SrMoF7 (P21) by r2SCAN+U => bulk elastic modulus 59 GPa
Ni2MnPtO8 (P2/m) by r2SCAN+U => bulk elastic modulus 144 GPa
Ti3Te4Se2 (P3m1) by r2SCAN+rVV10 => bulk elastic modulus 32 GPa
HgCd5O6 (C2/m) by r²SCAN => bulk elastic modulus 145 GPa